Calculated properties

crystal & case & method & remark & result \\
\hline
α-cristobalite SiO2(101) with 4.9 single silanols per nm² & band of the torsion of OH bonded to Si (one mode per cell) at the reacting site before the step Si-O-H* + HfCl4 → Si-O-HfCl3* + HCl (earlier: SiCl4 binds at O-H and loses Cl as HCl, then H2O replaces the grafted group's Cl with OH, releasing HCl (three times)), 1.6 nm² cell & PBEsol & not checked against measurements; less sure, as it couples to atoms that were held; rough, from few k-points & infrared intensity (per cell, summed over both in-plane directions) 71 km/mol \\
2×1-reconstructed (100) face of silicon with each row consisting of identically oriented OH–Si–Si–H dimers & band of the bend of OH bonded to Si (the higher in wavenumber of 2 such; one mode per cell) at the reacting site before the step O-H* + O-MoO2Cl* → (O)2MoO2* + HCl (earlier: MoO2Cl2 binds at O-H and loses Cl as HCl), in-plane cell area of 1.2 nm² & PBEsol & not checked against measurements; another conformer than in r2SCAN+rVV10; rough, from few k-points & infrared intensity (per cell, summed over both in-plane directions) 110 km/mol \\
clean Ru(0001) & band of the symmetric C-H stretch of CH2 bonded to C and Zn (one mode per cell) at the reacting site after the step ZnEt2 → ZnEt* + Et*, in-plane cell area of 1.0 nm² & r²SCAN+rVV10 & not checked against measurements; the product may have lower forms & infrared intensity (per cell, field normal to the surface) 8.1 km/mol \\
amorphous InGaZnO$_4$ with 6.9 OH/nm² & band of the Mo-O stretch of O bonded to Mo (one mode per cell) at the reacting site after the step O-MoO2Cl* + H2O → O-MoO2(OH)* + HCl (earlier: MoO2Cl2 binds at O-H and loses Cl as HCl), in-plane cell area of 1.2 nm² & r²SCAN+rVV10 & not checked against measurements; one small patch, and a learned potential made the glass; the product may have lower forms & infrared intensity (per cell, field normal to the surface) 14 km/mol \\
β-Si$_3$N$_4$(0001) with surface densities of 6.0 nm⁻² for NH$_2$ and 6.0 nm⁻² for NH & band of the N-H stretch of weakly hydrogen-bonded NH bonded to two Si (one mode per cell) at the reacting site after the step N-H* + HfCl4 → N-HfCl3* + HCl, in-plane cell area of 1.5 nm² & PBEsol & not checked against measurements; the product may have lower forms; rough, from few k-points & infrared intensity (per cell, summed over both in-plane directions) 86 km/mol \\
bare Mo(110) & band of the antisymmetric Mo-N stretch of N bonded to two C and two Mo (mixed with the skeletal bend at N bonded to two C and two Mo; one mode per cell) at the reacting site before the step NMe2* → NMe* + CH3* (earlier: NMe2 is adsorbed alone), 1.1 nm² cell & PBEsol & not checked against measurements & infrared intensity (per cell, field normal to the surface) 0.0 km/mol \\